Simulation summary

optB88-vdW predicts that SrHgIn2Ge (I4mm) has a computed band gap of 0.00 eV.
r²SCAN predicts that RbCsTl$_2$BrCl$_3$ (Pm) has a ΔH$_f$ of -1.66 eV per atom.
sX-LDA predicts that CuGeF6 (P-1) (-0.5% biaxial strain in the (001) plane) has a largest atomic spin magnetic moment of 0.915 μB.
r²SCAN gives the Sc-Pt-Al compound Sc$_3$Pt$_2$Al (Immm) (-2% isotropic strain within the (001) plane) a lowest zone-centre optic mode frequency (negative when imaginary) of 62.95 cm^-1.
PBEsol gives HfNbV$_2$C$_4$ (hafnium niobium vanadium carbide) (P2/m) a lowest zone-centre optic mode frequency (negative when imaginary) of 114.6 cm^-1, an electron-phonon coupling constant λ of 0.693 and a 300 K electron mean free path of 3.032 nm.
r2SCAN+D3(BJ) gives TiPtS$_2$Se$_2$ (P3m1) (-2% [1$\bar{1}$00] uniaxial strain) a lattice parameter a of 3.508 Å, a cell parameter along the c axis of 11.38 Å, a ρ of 6.290 g cm⁻³, a mean nearest-neighbor separation of 2.434 Å, a distance from selenium to the closest atom in its first coordination shell of 2.464 Å and a maximum distance from Se to its first-shell neighbors of 2.580 Å.
BEEF-vdW gives lithium gallium sulfide (I$\bar{4}$2d) an electron effective mass of 0.39 mₑ.
r²SCAN predicts that WAlO4 (C2/m) (+1% biaxial strain in the (010) plane, other dimensions held) has a lowest zone-centre optic mode frequency (negative when imaginary) of 155.2 cm^-1.
LDA gives AlBP$_2$ (R3m) (+2% [0001] uniaxial strain) a strain energy of 4.970 meV/atom and a uniaxial tensile stress (negative in compression) of 5.190 GPa.
MACE-MPA-0+D3(BJ) (machine-learned potential) gives orthorhombic Sb2Se3 (Pnma) (-1% uniaxial strain along [001]) a lowest zone-centre optic mode frequency (negative when imaginary) of 16.86 cm^-1.
HSE06 gives VPdSb (F-43m) (at 2.5 GPa) a net magnetization of 0.70 μB per atom.
PBEsol gives In2BP3 (I-4m2) an average volume per atom of 20.1 Å³/atom.
r²SCAN predicts that wurtzite-derived beryllium silicon nitride (under biaxial strain of +1.6% in the (001) plane, other dimensions fixed) has a mean nearest-neighbor separation of 1.758 Å, a distance from beryllium to the closest atom in its first coordination shell of 1.778 Å and a maximum distance from Be to its first-shell neighbors of 1.811 Å.
PBEsol+D3(BJ) predicts that Cu2GaBS4 (I-4) has a computed band gap of 1.91 eV.
PBEsol gives In$_3$PAsSb (P3m1) an average volume per atom of 29.3 Å³/atom.
BEEF-vdW predicts that dicopper antimonide (Fm$\bar{3}$m) has a mean density of states in a window of roughly ±0.2 eV centred on E$_F$ of 0.391 states/eV per atom and an average electron speed at the Fermi level of 8.724 10⁵ m/s.